Calculations on ordered MgSiAs$_{0.5}$P$_{1.5}$ in C2, No. 5 with DFT-r2SCAN yield a cell volume per atom of 21.4 A^3/atom.
Calculations on Np$_{3}$Se$_{5}$ in Pnma, No. 62 with DFT-r2SCAN yield an average net Bader charge per Np atom of 1.84 e and an average net Bader charge per Se atom of -1.10 e.
With r2SCAN+U, we obtain for Na$_{2}$CeNpBr$_{8}$ in P-1, No. 2 a magnetic moment of 0.42 μB per atom.
Calculations on RuSb$_{2}$Te in Immm, No. 71 with r2SCAN+rVV10 yield a distance between the nearest ruthenium and tellurium atoms of 2.56 angstrom and a distance between the nearest ruthenium and antimony atoms of 2.64 angstrom.
With DFT-r2SCAN, we obtain for Ti$_{5}$VMn$_{4}$ in P4/mmm, No. 123 a local magnetic moment on V of -1.73 Bohr magnetons.
With DFT-r2SCAN, we obtain for BaTiS$_{3}$ (barium titanium trisulfide) in Cc, No. 9 an energy above the ground-state hull of 0.0 meV per atom, an atomization energy per atom of 5.07 eV per atom and a ρ of 3.94 g/cm^3.
Calculations on Rb$_{3}$NdAc$_{2}$Te$_{6}$ in C2/m, No. 12 with r2SCAN+rVV10 yield an effective electron mass in the b direction of 0.45 m_e, a conduction-band effective mass at 5° from the a axis of 0.47 m_e and an electron effective mass at 5° from the normal to the ab plane of 0.68 m_e.
With r2SCAN+U, we obtain for CuFe$_{2}$(AsO$_{4}$)$_{2}$(OH)$_{2}$ in P-1, No. 2 a m*$_{DOS}$ (electrons) of 18 m_e, an effective density of states at the conduction band edge at 300 K of 1.9e+21 cm^-3, an energy of the next same-spin conduction band above the lowest conduction band of 0.37 eV, an effective mass of holes of 24 m_e, a hole density-of-states effective mass of 15 m_e and an effective density of states in the valence band at 300 K of 1.5e+21 cm^-3.